Computed values

tetragonal RuO4 in No. 121 by LDA+U -> bulk modulus K 25 GPa
rhombohedral YbLiSe2 in No. 166 by HSE06 -> bulk modulus K 46 GPa
monoclinic SnHfSeTe3 in No. 6 by r²SCAN+rVV10 -> bulk modulus K 25 GPa
2H-LiTaSe2 in P63/mmc by SevenNet-0 (machine-learned potential) -> bulk modulus K 62 GPa
monoclinic TaNb2SiGe5 in No. 5 by PET-MAD-S 1.6 (machine-learned potential) -> bulk modulus K 145 GPa
FeGaAl in I4mm by PBEsol -> bulk modulus K 159 GPa
K2HfPoO6 in Fm-3m by PET-MAD-S 1.6 (machine-learned potential) -> bulk modulus K 158 GPa
rhombohedral Hg2Cd2KSb3 in No. 166 by PET-MAD-S 1.6 (machine-learned potential) -> bulk modulus K 26 GPa
cubic VNaN2 in No. 227 by PBEsol -> bulk modulus K 110 GPa
monoclinic Na2Ba2Te2Se in No. 12 by PET-OMat-S (machine-learned potential) -> bulk modulus K 22 GPa
tetragonal V4WTi5 in No. 123, at p = 4 GPa by r2SCAN -> bulk modulus K 165 GPa
NbIrCu4 in F-43m by HISS -> bulk modulus K 220 GPa
tetragonal PdCo2Fe5 in No. 119 by MACE-MPA-0 (machine-learned potential) -> bulk modulus K 180 GPa
tetragonal AuPd5 in No. 123 by PET-OMAD-S (machine-learned potential) -> bulk modulus K 190 GPa
hexagonal KRb2As in No. 194 by MACE-MPA-0 (machine-learned potential) -> bulk modulus K 14 GPa
tetragonal LiMgP in No. 129 by HSE12 -> bulk modulus K 63 GPa
Ti7Nb6 in R-3m by SevenNet-l3i5 (machine-learned potential) -> bulk modulus K 116 GPa
monoclinic Ta2La2C3 in No. 12 by PET-OMat-S (machine-learned potential) -> bulk modulus K 120 GPa
tetragonal Lu5Se4S in No. 139 by PET-OMAD-S (machine-learned potential) -> bulk modulus K 71 GPa
CaNiN in P4/mmm by r2SCAN -> bulk modulus K 109 GPa
Ga5N2As2Sb in Cm by PET-MAD-S 1.6 (machine-learned potential) -> bulk modulus K 88 GPa
cubic Ir7Cr in No. 225 by r2SCAN (remark: doubtful) -> bulk modulus K 345 GPa
orthorhombic CdPbSe2 in No. 59 by r²SCAN+rVV10 -> bulk modulus K 27 GPa
orthorhombic Pt4Zr2HfGe2Si2 in No. 71 by r2SCAN -> bulk modulus K 190 GPa
trigonal Bi2Zn2Ca in No. 164 by BEEF-vdW (remark: doubtful: the cell is unstable against strain in DFT) -> bulk modulus K 33 GPa
orthorhombic Pt6Co5 in No. 71 by PET-OMat-S (machine-learned potential) -> bulk modulus K 151 GPa
rhombohedral LaMg2SbO6 in No. 146 by SevenNet-0 (machine-learned potential) -> bulk modulus K 118 GPa
γ-PbGe4O9 by HSE12s -> bulk modulus K 119 GPa
trigonal FeGe2C6P6 in No. 147, fixed FePb2C6P6 cell by r²SCAN+rVV10 -> bulk modulus K 2 GPa
tetragonal Sc2AsBi in No. 123 by PBEsol -> bulk modulus K 76 GPa
Ti4Ir2Si3Ge in Imma by PET-OMat-S (machine-learned potential) -> bulk modulus K 171 GPa
NbAg in P4/nmm by r2SCAN -> bulk modulus K 138 GPa